Calculated properties

Crystal  Space group  System  Theory  Remark  Result
gaseous TaI5, the monomer of Ta2I10  -  from the crystal with space group P-1, 1 formula unit per primitive cell, hypothetical packing copied from the Nb analogue  rev-vdW-DF2  -  permanent dipole moment 0.02 D; lowest harmonic frequency ω_min 23 cm-1
CH3-functionalized a-SiO2 with 4.1 Si-CH3 sites per nm²  -  C atom (in a molecule with no bond to the surface; bonded to H and 2 C) of intact adsorbed hexafluoroacetylacetone (enol), coverage 0.69 per nm²  r2SCAN ΔSCF on r2SCAN+rVV10 geometries  not checked against measurements; one small patch, and a learned potential made the glass; at best metastable, as a reacted form is lower  C 1s BE shift from C bonded to H and 2 C in Hhfac vapor -1.29 eV; initial-state part of the C 1s shift (relative to C bonded to H and 2 C in gaseous Hhfac) -0.40 eV; final-state (screening) part of the C 1s shift (relative to C bonded to H and 2 C in gaseous Hhfac) -0.89 eV
clean TiN(100)  -  reaction RuCp2 → C10H9Ru* + H* (by C-H scission, on the surface's metal atoms; RuCp2 = bis(cyclopentadienyl)ruthenium), 1.16 nm² cell, gas at 10 Pa  transition-state theory on r2SCAN+rVV10  this method missed its lab check on sticking probabilities; a structure isn't fully relaxed  log10 kr (reverse reaction, kr in s⁻¹) at 250 °C 11.2
Hf  P63/mmc  dissolved Ru  RPBE on r2SCAN geometries  the same calculation in r2SCAN missed its lab check on differences between solutes  equilibrium activation enthalpy of vacancy-assisted diffusion, with its most stable site as the zero of energy 2.85 eV
Ru(0001) at a terrace loading of 1.0 O/nm²  -  etch step *Ru + *O → RuO(g) (the Ru is an adatom, and takes O from the terrace), 1.01 nm² cell  r2SCAN+rVV10  its electronic state is in doubt; the open-shell product is less sure  ZPE correction to the reaction energy toward the non-interacting products -0.06 eV
In2O3 in the amorphous phase  -  O atom (bonded to 4 In at 2.15 to 2.34 Å), defect-free, quenched sample 3  LAK on r2SCAN geometries  such values missed their lab check; a learned potential made the glass  electric quadrupole coupling constant C_Q of the O-17 nucleus 1.69 MHz
the aqueous conversion of [Zn(C2H4NO2)(H2O)4]⁺ (octahedral, singlet, ligand bound by 1 amine N and 1 carboxyl O) to [Zn(C2H4NO2)(H2O)2]⁺ (tetrahedral, singlet, ligand bound by 1 amine N and 1 carboxyl O)  -  balanced by liquid water; ligand, in any protonation state: glycinate  r2SCAN-D4/SMD//B3LYP-D4 with no outer waters  not checked against measurements  standard ΔG at 25 °C 24.6 kJ/mol
an adatom of Mo on free-standing monolayer 1T-PtS2  -  -  HSE06  the same atoms are lower as another defect; a hybrid suits the metal reservoir poorly; not checked against measurements  E^f[D^0] with bcc Mo as the Mo reservoir 2.83 eV